DFT (PBEsol) run on Si(100)-(2×1):H with one H bonded to each Si of every dimer, band of the antisymmetric C-H stretch of CH2 bonded to C and Si (mixed with the antisymmetric C-H stretch of CH2 bonded to two C; one mode per cell) at the reacting site after the step Si-H* + Si(nPr)(OMe)3 → Si-Si(nPr)(OMe)2* + MeOH, lateral cell size 1.2 nm² (remark: not checked against measurements; the product may have lower forms) finished: infrared intensity per cell for polarization perpendicular to the surface = 3.3 km/mol
DFT (PBEsol) run on low-cristobalite SiO2(101) (single-silanol coverage: 4.9 nm⁻²), band of the Hf-Cl stretch of Cl bonded to Hf (2 modes per cell) at the reacting site after the step O-HfCl3* + H2S → O-HfCl2(SH)* + HCl (earlier: HfCl4 binds at O-H and loses Cl as HCl), lateral cell size 1.6 nm² (remark: not checked against measurements; the product may have lower forms; less sure, as it couples to atoms that were held) finished: infrared intensity per cell for polarization perpendicular to the surface = 22 km/mol
DFT (PBEsol) run on bare β-Si3N4(0001), band of the symmetric C-H stretch of CH3 bonded to C (3 modes per cell) at the reacting site after the step Hf(NEtMe)4 → Hf(NEtMe)3* + NEtMe*, 1.5 nm² cell (remark: not checked against measurements; the product may have lower forms) finished: infrared intensity per cell for polarization perpendicular to the surface = 38 km/mol